Simulation summary

According to DD-r2SCANH, monoclinic NaSi (C2/c) has an excess of the least direct gap over the band gap by DD-r2SCANH of 0.12 eV. At the r²SCAN level, CsBaSb (Pnma) shows a volume of 49 Å³/atom. According to PBE, hexagonal Sc3Be3Si2B (P-62m) has a shear modulus of 56 GPa and a Young's modulus of 144 GPa. At the r²SCAN level, monoclinic HgS2O7 (P21) shows a density of 4.06 g/cm³, an energy above competing phases of 9 meV/atom and a cohesive energy of 3.77 eV/atom. According to r2SCAN+U, orthorhombic FrFeF3 (C2221) has a density of 6.37 g/cm³ and an energy above competing phases of -6 meV/atom. At the r2SCAN+rVV10 level, monoclinic NaInS2 (P2) shows a mass that the first step gives off as S of 19.1 %. According to r²SCAN, MnNi2Be2 (P4mm) has a density of 6.52 g/cm³, a cohesive energy of 4.38 eV/atom and a states at Fermi level of 0.49 per eV per atom. According to r²SCAN, orthorhombic GeTa2Te4 (Cmce) has a formation energy of -0.4 eV/atom. At the HSE06 level, orthorhombic Cs4Pb2Sn7 (Imm2) shows a calculated least direct gap of 1.77 eV. At the r2SCAN+rVV10 level, trigonal GeI (P-3m1) shows a volume of 34 Å³/atom. At the r2SCAN+rVV10 level, tetragonal Rb4SbBr (P4/mmm) shows a formation energy of -1.0 eV/atom. According to PBE, hexagonal Zr3Nb2Si3 (P63/mcm) has a net magnetic moment of 0.0 μB/atom. According to a learned potential, on a structure that the potential relaxed and DFT didn't, trigonal Li2Cu4Ge3 (P-3m1) has a volume by a learned potential, on a structure that it relaxed and DFT didn't of 13.38 Å³ per atom, a formation energy by a learned potential, on a structure that it relaxed and DFT didn't of -0.059 eV per atom and an energy above rivals by a learned potential, on a structure that it relaxed and DFT didn't of 118 meV per atom. According to r²SCAN, hexagonal CuMn3Te3Br (P63/mmc) has a density of 5.83 g/cm³ and a cohesive energy of 3.20 eV/atom. At the PBE level, orthorhombic Cr2SiO4 (Fddd) shows a density of 4.12 g/cm³, an energy above competing phases of 191 meV/atom and a cohesive energy of 5.56 eV/atom. According to r2SCANh, rhombohedral Li2GeTeO6 (R3) has a volume of 10 Å³/atom. According to PBEsol, TmPt4Hg (F-43m) has a PBEsol gap of the bands other than f, at the valence in the Hubbard-I limit of 0.0 eV. At the r2SCANh level, cubic K2Ba2Pt3 (I213) shows a band gap by r2SCANh of 1.73 eV. According to HSE06, monoclinic Y2SbS3I3 (P21/m) has a calculated least direct gap of 2.41 eV. According to r2SCAN+rVV10, tetragonal Cs2TlNbTe4 (I-42d) has a density of 4.87 g/cm³, an energy above competing phases of 71 meV/atom and a cohesive energy of 3.36 eV/atom. According to r2SCAN+U, Li5Ni2SbO8 (C2/m) has a formation energy of -1.8 eV/atom. At the r²SCAN level, tetragonal SrPd2AuSb (P4/nmm) shows a formation energy of -0.7 eV/atom. At the r²SCAN level, tetragonal Li3MnSb2 (I-42d) shows a largest atomic moment of 4.15 μB, a magnetisation of 0.35 T, a size of the spin polarisation at Fermi level of 100 % and a lead of parallel spins over the best other order of 93 meV per magnetic atom. At the PBE level, hexagonal LiMn6Bi6 (P-62m) shows a density of 9.13 g/cm³, an energy above competing phases of 249 meV/atom, a cohesive energy of 2.91 eV/atom and a states at Fermi level of 0.45 per eV per atom.